According to B2GP-PLYP-D3(BJ)//ωB97X-D3(BJ), the reaction Sn(NCO)4(g) + e⁻ → Sn(NCO)3(g) + NCO⁻(g) (remark: not checked against measurements) has a reaction threshold energy from thermochemistry at 0 K of 0.09 eV.

At the RPBE-D3//r²SCAN+rVV10 level, CF2 on Si(111) terminated by one H atom per surface Si atom (coverage 0.87 per nm², intact) (remark: not checked against measurements; at best metastable, as a reacted form is lower in r2SCAN+rVV10) shows an E_ads (negative for stable adsorption) of -0.07 eV.

According to DFT-r2SCAN, an O atom (bonded to 1 Si at 1.59 Å and 1 Ti at 1.85 Å with an angle of 157°; 2.0 Å into the amorphous SiO2 from the electrode's outer plane) in a stack of a-HfO2/a-SiO2 capacitor with TiN(001) top and bottom electrodes and an extra 1.7 O atoms per nm² (remark: one small model of the interface) has a Bader charge on O in the ground state of -1.46 e and an increase in electron population on the core-hole atom from states within about 1 eV of the Fermi energy of -0.01.

According to PBE0-D3(BJ)//ωB97X-D3(BJ), the gas-phase dissociative ionization e⁻ + SnHEt2 → SnEt2 + H⁺ + 2 e⁻ (remark: not checked against measurements) has a reaction threshold energy from thermochemistry at 0 K of 15.62 eV.

According to rev-vdW-DF2, MoCl5 adsorbed on Mo/N-terminated β-Mo2N(001) (remark: this method missed its lab check on binding energies) has a free energy of adsorption with harmonic vibrational contributions at 200 °C and 10 Pa of -5.19 eV, a free energy of adsorption with harmonic vibrational contributions at 300 °C and 10 Pa of -4.88 eV and a free energy of adsorption with harmonic vibrational contributions at 400 °C and 10 Pa of -4.58 eV.

According to DFT-HSE06, Ge substituting for Al neighboring the O vacancy (Ge_Al–V_O) in α-aluminum(III) oxide (charge 0, spin 1/2, about C1 symmetry, nucleus: Al with 5 O at 1.85 to 1.97 Å, 2.91 Å from the atom with the most spin) (remark: the sign means little, as η is near 1) has a ²⁷Al nuclear quadrupole coupling constant (NQCC) of 2.18 MHz and an electric field gradient asymmetry parameter of 0.94.

At the scalar-relativistic ωB97M-V level, an isolated neutral K–Zr atom pair (lowest electronic state found, relative to the separate atoms) (remark: not checked against measurements) shows an interaction energy at a separation of 1.2 Å of 61.82 eV, an interaction energy at a separation of 1.3 Å of 42.65 eV, an interaction energy at a separation of 1.4 Å of 29.74 eV, an interaction energy at a separation of 1.5 Å of 20.63 eV, an interaction energy at a separation of 1.6 Å of 14.25 eV and an interaction energy at a separation of 1.8 Å of 6.703 eV.

At the r²SCAN+rVV10 level, a free-standing (-101) film of 8 cation layers cut from monoclinic (P21/c) HfO2 (1×2 cell, bare) (remark: not checked against measurements) shows an average bond distance in metal layer 1 counting inward from the surface (mean of top and bottom) of 2.061 Å, an average bond distance in metal layer 2 counting inward from the surface (mean of top and bottom) of 2.122 Å, an average bond distance in metal layer 3 counting inward from the surface (mean of top and bottom) of 2.130 Å and an average bond distance in metal layer 4 counting inward from the surface (mean of top and bottom) of 2.126 Å.

According to r²SCAN with semicore states, an O atom (bonded to 3 Ga at 1.87 to 1.97 Å) (the 3rd highest in coupling of 3 such) in amorphous Ga2O3 (defect-free, quenched sample 2) (remark: such values missed their lab check; a learned potential made the glass) has an oxygen-17 quadrupolar coupling C_Q of 3.32 MHz.

At the r²SCAN-D4//ωB97X-D3(BJ) level, the gas-phase ion-pair formation e⁻ + tBu-amd → (CH3)3CNCNC(CH3)3⁺ + CH3⁻ + e⁻ (parent molecule: the neutral radical of the N,N'-di-tert-butylacetamidinato ligand) (remark: not checked against measurements) shows a reaction threshold energy from thermochemistry at 0 K of 8.60 eV.

At the HSE06 on r²SCAN geometries level, a Ga atom (bonded to 4 O; 3.67 Å from the defect) at an O vacancy (charge +2; the missing O was bonded to 2 In, 1 Ga and 1 Zn; nearest metals In at 2.0 Å, Zn at 2.1 Å, Ga at 2.3 Å, In at 2.8 Å and In at 2.8 Å) in a-InGaZnO4 cooled at a rate of 3 × 10¹² K/s (remark: such values missed their lab check; a learned potential made the glass; includes a lasting rearrangement of the glass) shows a ⁷¹Ga QCC (C_Q) of -19.7 MHz.

At the PW6B95-D3(BJ)//ωB97X-D3(BJ) level, the homogeneous gas reaction in which Al(C2H5)3 and BH3 swap ligands to yield AlH(C2H5)2 and BH2CH2CH3 (remark: not checked against measurements) shows a ΔrH(298 K) of -22.5 kJ/mol.